Crystal  Case  Theory  Remark  E_IS − E(DB⁰) − E(H2, gas) [eV]  Energy of the transition state with respect to the neutral dangling bond plus free H2 [eV]  Relative energy of the final state (zero: separated neutral dangling bond and H2 gas molecule) [eV]
Si dangling bond (backed by two Si and one O) near the interface of SiO2 on Si(001) under 1.5% biaxial compression  0.7 Å into the Si from interface 2, total charge 0, reaction: Si• + H2 → Si-H + H  r2SCAN+rVV10  one path at one site in one model; the released atom ends up bonded, not free; the same calculation in HSE06 missed its lab check  0.45  0.84  0.43